crystal, case, method, remark, result
rutile GeO₂, "Au on the Ge site, charge 0, spin 1/2, about C2h symmetry, nucleus: O with 2 Ge at 1.87 to 1.92 Å and 1 Au at 1.96 Å, 1.96 Å from the atom with the most spin, mean of 2 alike", r2SCAN on HSE06 geometries, in a test radical the isotropic part was over 25% off the all-electron value, "a_iso(¹⁷O) -9.25 MHz; axial component of the ¹⁷O hyperfine tensor, (A∥ − A_iso)/2 -2.28 MHz"
m-ZrO₂, "Ga on the Zr site neighboring Ge on the Zr site, charge 0, spin 1/2, about C1 symmetry, nucleus: O with 1 Ga at 1.91 Å and 2 Zr at 2.21 to 2.25 Å, 2.26 Å from the atom with the most spin", DFT-HSE06, "a lower, rearranged state exists", "a_iso(¹⁷O) -66.9 MHz; axial component of the ¹⁷O hyperfine tensor, (A∥ − A_iso)/2 -60.8 MHz; oxygen-17 quadrupole coupling constant (QCC) -4.84 MHz; ηQ 0.67; ∫(ρ↑ − ρ↓) dV over the atom's Voronoi cell 0.371 electrons; s-orbital spin population in the atom's PAW sphere 0.011 electrons"